| crystal | symmetry | system | theory | remark | result |
|---|---|---|---|---|---|
| Pb3SnSeTe2S | Pmm2 | ε_biax = -1.6% in the (001) plane | r2SCAN | doubtful: the cell may not be fully relaxed | volume 30 Å³ per atom |
| Zr4Mo3 | C2/m | - | r2SCAN-L | - | density of states within about 0.2 eV of the Fermi level 1.206 states/eV per atom |
| Mg2AgGaTe3Se | Cm | Cm order with 50% unlike pairs | CAM-B3LYP | doubtful: it includes the strain energy of another functional's geometry | energy relative to the Cm order with 67% unlike pairs 22.76 meV/atom |
| NdPd2Sn2 | I4/mmm | - | HLE17 | doubtful: the run may have ended in a false, metastable or unconverged electronic or spin state | density of states within about 0.2 eV of the Fermi level 1.498 states/eV per atom; spin polarisation near the Fermi level 57.65 %; largest spin moment on one atom 3.423 μB |
| Ta4Pd3Au | Pm | +1% equibiaxial strain in (100), other strain components zero | r2SCAN+SOC | - | density of states within about 0.2 eV of the Fermi level 0.629 states/eV per atom |
| CoPdAu2In | P3m1 | under uniaxial strain of -2% in the [0001] direction | HISS | - | density of states within about 0.4 eV of the Fermi level 0.309 states/eV per atom; largest spin moment on one atom 2.059 μB; energy relative to the unstrained cell 4.138 meV/atom; uniaxial stress, positive in tension -3.645 GPa |
| Si8Ge3C3Sn2 | Pm | 4.5 GPa | r2SCAN | - | longest distance from Sn to its first shell of neighbours 2.572 Å; change in volume -4.013 % |
| H8NC3Cl | P21/c | under uniaxial strain of +1.2% in the [010] direction | r2SCAN | - | longest distance from H to its first shell of neighbours 1.096 Å |
| Ti4PtS10 | C2/m | +1% biaxial strain in the (001) plane | rev-vdW-DF2 | - | energy relative to the unstrained cell 1.488 meV/atom; mean in-plane stress, positive in tension 1.433 GPa |
| Fr4K2ICl5 | P-3m1 | at 4 GPa | HSE06 | - | computed band gap 4.5 eV |
| TaRh3Co3Al | Amm2 | - | MACE-MPA-0 (machine-learned potential) | - | lowest optical phonon at the zone centre (negative if imaginary) 80.92 cm⁻¹ |
| NbMoAl6 | P4/mmm | - | LDA | - | density of states within about 0.2 eV of the Fermi level 0.511 states/eV per atom |
| TiMoTaC3 | P3m1 | -3% axial strain along [0001] at fixed cross-section | HSE06 | - | computed band gap 0.0 eV |
| MgAu2In | Fm-3m | - | revTPSS | - | density of states within about 0.2 eV of the Fermi level 0.261 states/eV per atom; mean Fermi velocity 13.56 10⁵ m/s |
| Zr2MoSi2 | P4/mbm | - | PBEsol | - | energy of formation -0.9 eV per atom |
| Ti3Ni4Ge4 | Immm | ε_biax = -1% in the (001) plane | vdW-DF3-opt1 | - | volume 13 Å³ per atom |
| UAs2 (uranium diarsenide) | Pnma | - | r2SCAN | - | net moment 0.7 μB per atom |
| C2H6Br2SSe | P21/c | 0.5 GPa | LDA | - | computed smallest direct gap 2.067 eV |
| Hf4SnS7Se3 | P3m1 | - | PET-OMAD-S+D3(BJ) (machine-learned potential) | - | volume 21 Å³ per atom |
| HfAuSi2 | P4/nmm | - | MS0 | - | density of states within about 0.2 eV of the Fermi level 0.388 states/eV per atom |
| NiAgBr6 | C2/m | - | HSE06+D3(BJ) | - | computed band gap 0.0 eV |
| CaPb2Br6 | R-3m | - | rVV10 | without LO-TO splitting | top optical phonon 214 cm⁻¹ |
| NiRhF6 | P312 | - | r2SCAN | - | computed band gap 0.2 eV |
| ZrTaVMoS8 | Pmm2 | - | TM | - | net moment 0.1 μB per atom |